{"formula": "Al2Pt4ZrHf", "sg": "#187", "xc": "r2SCAN", "CIE L*": 67, "CIELAB a*": 6, "yellowness (b*)": -11, "C* value in CIELAB color space": 12}
{"formula": "RuYP", "sg": "#189", "xc": "r2SCAN", "CIE L*": 73, "CIELAB a*": 2, "yellowness (b*)": 1, "C* value in CIELAB color space": 2}
{"formula": "PdRuSc6", "sg": "#139", "xc": "r2SCAN", "CIE L*": 71, "CIELAB a*": 3, "yellowness (b*)": -3, "C* value in CIELAB color space": 4}
{"formula": "SnPd4Mg2Ca", "sg": "#166", "xc": "r2SCAN", "CIE L*": 77, "CIELAB a*": 2, "yellowness (b*)": 8, "C* value in CIELAB color space": 8}